Calculated properties

Crystal	Symmetry	Case	Method	Remark	Result
Ga2Al3PAs4	R3m	(11-20) surface, 8.0 Å film	r2SCAN+rVV10	-	theoretical bandgap energy 1.42 eV
AlAs3B2(100) slab	No. 119	7.1 Å thick layer	DFT-r2SCAN	-	work function φ 4.77 eV
PdRh2Sn	No. 139	-	r2SCAN+rVV10	doubtful: it includes the strain energy of another functional's geometry	enthalpy of formation -0.32 eV per atom
MoP4TaW2(11-20) slab	No. 187	4.8 Å thick layer	r2SCAN+SOC	-	N(E) within ~0.2 eV of EF 0.393 states/eV per atom